Computed values

## La-doped wurtzite Al₀.₇₅Sc₀.₂₅N with La on 16.7% of cation sites, (0001) layer biaxially strained by -1%, one Al₂₈Sc₁₂La₈N₄₈ quasirandom cell, no configurational averaging
DFT (PBEsol) results
remark: the same calculation in r2SCAN+rVV10 missed its lab check
electromechanical coupling kt²: 10.1 %

## wurtzite AlN alloyed with Zn and Zr at 8.33% and 8.33% of the cation sites, respectively, (0001) layer biaxially strained by -1%, one Al₄₀Zn₄Zr₄N₄₈ quasirandom cell, no configurational averaging
r2SCAN+rVV10 results
remark: this method missed its lab check
electromechanical coupling kt²: 6.5 %

## wurtzite AlN co-doped with Hf on 2.08% of cation sites and C on 2.08% of anion sites, zero stress, one Al₄₇HfCN₄₇ special quasirandom structure (SQS)
DFT (PBEsol) results
remark: the same calculation in r2SCAN+rVV10 missed its lab check
electromechanical coupling kt²: 9.3 %

## wurtzite AlN with Zn on 8.33% of the cation sites and Ta on 4.17% of the cation sites, stress-free, one quasi-random Al42Zn4Ta2N48 cell
HSE06 hybrid DFT results
remark: the same calculation in r2SCAN+rVV10 missed its lab check
electromechanical coupling kt²: 7.8 %

## Lu-doped wurtzite GaN with Lu on 33.3% of cation sites, (0001) layer biaxially strained by +3%, one Ga₃₂Lu₁₆N₄₈ quasirandom cell, no configurational averaging
DFT (PBEsol) results
remark: not checked against measurements
electromechanical coupling kt²: 20.6 %

## wurtzite AlN with In on 8.33% of the cation sites, with the dopants filling adjacent basal planes in turn, stress-free, Al44In4N48 cell
DFT (PBEsol) results
remark: the same calculation in r2SCAN+rVV10 missed its lab check
electromechanical coupling kt²: 6.6 %

## wurtzite Al₀.₆₇Sc₀.₃₃N:C,O (2.08% C and 2.08% O on an anion-site basis), zero stress, one Al₃₂Sc₁₆CN₄₆O special quasirandom structure (SQS)
r2SCAN+rVV10 results
remark: this method missed its lab check
electromechanical coupling kt²: 20.3 %

## wurtzite GaN with Ti on 12.5% of the cation sites and compensating vacancies on 4.17% of the cation sites, stress-free, one quasi-random Ga40Ti6N48 cell
DFT (PBEsol) results
remark: not checked against measurements
electromechanical coupling kt²: 2.7 %

## Y-doped wurtzite Al₀.₆₇Sc₀.₃₃N with Y on 2.08% of cation sites, zero stress, one Al₃₁Sc₁₆YN₄₈ special quasirandom structure (SQS)
r2SCAN meta-GGA results
remark: the same calculation in r2SCAN+rVV10 missed its lab check
electromechanical coupling kt²: 20.0 %

## Be-doped wurtzite ZnO with Be on 8.33% of cation sites, (0001) layer biaxially strained by -3%, one Zn₄₄Be₄O₄₈ quasirandom cell, no configurational averaging
DFT-LDA results
remark: not checked against measurements
electromechanical coupling kt²: 3.5 %

## wurtzite AlN with Lu on 33.3% of the cation sites, (0001) film at 0% biaxial strain, one quasi-random Al32Lu16N48 cell
r2SCAN+rVV10 results
remark: this method missed its lab check
electromechanical coupling kt²: 16.0 %

## wurtzite AlN co-doped with Ca on 2.08% of cation sites and O on 2.08% of anion sites, zero stress, one Al₄₇CaN₄₇O special quasirandom structure (SQS)
r2SCAN meta-GGA results
remark: the same calculation in r2SCAN+rVV10 missed its lab check
electromechanical coupling kt²: 7.0 %

## B-doped wurtzite AlN with B on 4.17% of cation sites, (0001) layer biaxially strained by -2%, one Al₄₆B₂N₄₈ quasirandom cell, no configurational averaging
DFT-LDA results
remark: the same calculation in r2SCAN+rVV10 missed its lab check
electromechanical coupling kt²: 4.1 %

## wurtzite AlN alloyed with Ca and Si at 16.7% and 16.7% of the cation sites, respectively, zero stress, one Al₃₂Ca₈Si₈N₄₈ special quasirandom structure (SQS)
DFT (PBEsol) results
remark: the same calculation in r2SCAN+rVV10 missed its lab check; functionals disagree widely
electromechanical coupling kt²: 4.8 %

## wurtzite AlN alloyed with Ga and La at 16.7% and 16.7% of the cation sites, respectively, zero stress, one Al₃₂Ga₈La₈N₄₈ special quasirandom structure (SQS)
HSE06 hybrid DFT results
remark: the same calculation in r2SCAN+rVV10 missed its lab check
electromechanical coupling kt²: 3.6 %

## wz-AlN with Y on 16.7% of all cation sites, added plane by plane to adjacent (0001) layers, Al₄₀Y₈N₄₈ supercell, zero stress
r2SCAN meta-GGA results
remark: the same calculation in r2SCAN+rVV10 missed its lab check
electromechanical coupling kt²: 5.5 %